First-principles data

At the DFT-PBEsol level, the point defect Ti_V in rhombohedral Ba₃V₂O₈ in R3̄m, No. 166 (1 in every 4 substituted) shows a net spin magnetization integrated over the cell of 1 Bohr magnetons and a max. atomic spin moment ms of 0.263 Bohr magnetons.
At the r2SCAN+D3(BJ)-ATM level, P substituting for Se in AgIn5S4Se4 in P-42m (1 in 8) (remark: doubtful: the k-mesh, or the interpolation on it, may be too coarse) shows a net spin magnetization integrated over the cell of 0.195 Bohr magnetons and a max. atomic spin moment ms of 0.087 Bohr magnetons.
At the vdW-DF2 level, S substituting for As (next to 2 B) in In2GaBAs4 in Pmm2 (1 in 16) (remark: doubtful: the moment doesn't fit the electron count, so bands are partly filled on this k-mesh) shows a net spin magnetization integrated over the cell of 0.704 Bohr magnetons and a max. atomic spin moment ms of 0.191 Bohr magnetons.
According to DFT-PBEsol, the point defect Al_Ag in cubic AgBC₄N₄ in P4̄3m, No. 215 (1 in every 4 substituted) has a net spin magnetization integrated over the cell of 2 Bohr magnetons and a max. atomic spin moment ms of 0.084 Bohr magnetons.
According to TASK, a neutral H vacancy (site 2 of 2) in Cs2PdH4 in P42/mnm (28-atom cell) has a net spin magnetization integrated over the cell of 1 Bohr magnetons and a max. atomic spin moment ms of 0.301 Bohr magnetons.
According to HSE12s, the point defect P_O (5-fold site) in trigonal KBa₃Ru₂O₉ in P3̄m1, No. 164 (1 in every 18 substituted) (remark: not the ground state) has a net spin magnetization integrated over the cell of 9 Bohr magnetons and a max. atomic spin moment ms of 1.694 Bohr magnetons.
According to HSE12s, Co substituting for Mo in 2H-MoS2 in P63/mmc (1 in 8) (remark: doubtful: the moment doesn't fit the electron count, so bands are partly filled on this k-mesh) has a net spin magnetization integrated over the cell of 1.499 Bohr magnetons and a max. atomic spin moment ms of 2.286 Bohr magnetons.
At the DFT-r2SCAN level, the neutral point defect Hᵢ in rhombohedral NiMoF₆ in R3̄, No. 148 (simulation box of 32 atoms) shows a net spin magnetization integrated over the cell of 1 Bohr magnetons.
According to DFT-r2SCAN, the point defect N_O in rhombohedral Ba₂LaRuO₆ in R3̄, No. 148 (1 in every 18 substituted) (remark: not the ground state) has a net spin magnetization integrated over the cell of 6 Bohr magnetons and a max. atomic spin moment ms of 1.807 Bohr magnetons.
At the SCAN+rVV10 level, the point defect O_N (3-fold site) in orthorhombic SrN₆ in Fddd, No. 70 (1 in every 36 substituted) shows a net spin magnetization integrated over the cell of 1 Bohr magnetons and a max. atomic spin moment ms of 0.307 Bohr magnetons.
At the DFT (LDA) level, the neutral point defect Te_Sn in tetragonal Tl₂MnSnTe₄ in I4̄2m, No. 121 (simulation box of 32 atoms) (remark: not the ground state) shows a net spin magnetization integrated over the cell of 20 Bohr magnetons and a max. atomic spin moment ms of 4.638 Bohr magnetons.
At the r2SCAN+D3(BJ)-ATM level, the point defect Ti_Nb in tetragonal Li₂TaNbO₆ in P4mm, No. 99 (1 in every 4 substituted) shows a net spin magnetization integrated over the cell of 1 Bohr magnetons and a max. atomic spin moment ms of 0.205 Bohr magnetons.
At the r2SCAN+D4 level, the neutral point defect V_Na (site 2 of 3) in rhombohedral Na₃LuCl₆ in R3, No. 146 (simulation box of 30 atoms) shows a net spin magnetization integrated over the cell of 0.997 Bohr magnetons and a max. atomic spin moment ms of 0.161 Bohr magnetons.
According to DFT-r2SCAN, the neutral point defect V_H (4-fold site) in tetragonal BaCa₂Ti₂H₁₄ in I4/mmm, No. 139 (simulation box of 38 atoms) has a net spin magnetization integrated over the cell of 1 Bohr magnetons and a max. atomic spin moment ms of 0.250 Bohr magnetons.
At the BEEF-vdW level, the neutral point defect V_Sc in rhombohedral ordered Sc₀.₅Ga₀.₅N in R3̄m, No. 166 (simulation box of 28 atoms) (remark: doubtful: the moment doesn't fit the electron count, so bands are partly filled on this k-mesh) shows a net spin magnetization integrated over the cell of 1.855 Bohr magnetons and a max. atomic spin moment ms of 0.176 Bohr magnetons.
At the DFT (LDA) level, the neutral point defect V_Ga (site 4 of 4) in trigonal Ga₂BP₃ in P3m1, No. 156 (simulation box of 48 atoms) (remark: doubtful: the moment doesn't fit the electron count, so bands are partly filled on this k-mesh) shows a net spin magnetization integrated over the cell of 0.856 Bohr magnetons and a max. atomic spin moment ms of 0.194 Bohr magnetons.